compound & space group & system & functional & remark & calculated energy band gap [eV] & measured \\
\hline
AlNH2 & Cm & on the lattice of GaNH2 & HSE06+D3(BJ) & - & 5.7 & - \\
HfTaPt10 & C2/m & -1% (001) biaxial strain & r²SCAN+D3(BJ) & - & 0.0 & - \\
WIr & Cmmm & on the lattice of VIr & hybrid DFT (HSE06) & - & 0.0 & - \\
CaMn2NAs & Cmcm & - & DFT (LDA) & not the ground state & 0.0 & - \\
ZrS2 & P63mc & -3% biaxial strain in the (0001) plane & HSE06+D3 & - & 1.5 & unstrained ZrS2 (phase not stated): band gap = 1.68 eV (single crystal, 298 K, indirect, E perpendicular to c, optical transmission) \\
InAl3N4 & P3m1 & - & GW (G₀W₀@LDA) & - & 2.6 & - \\
beta-arsenic(III) telluride & R-3m & +0.8% (0001) biaxial strain & HISS & - & 0.5 & unstrained As2Te3 (C2/m): band gap = 1.0 eV (298 K) \\
In3Al2As5 & R3m & +3% uniaxial strain parallel to [0001] & r²SCAN50 & - & 3.1 & - \\